Computed values

- Pt₂B, (101̄1) slab, about 10 Å thick, with Au for the outermost Pt: DFT (PBEsol) work function 5.23 eV
- Zn₅AuNi₆ (space group P2/m), (001)-oriented surface, 6.2 Å film: DFT (PBEsol) (remark: doubtful: the cell's symmetry or starting geometry may have kept it from a lower structure) work function 4.93 eV
- Au₂Zr (space group I4/mmm), (100)-oriented surface, 3.5 Å film: r2SCAN+SOC work function 4.77 eV
- In₄AuSb (space group R3̄m), (112̄0)-oriented surface, 9.2 Å film: DFT (PBEsol) work function 4.17 eV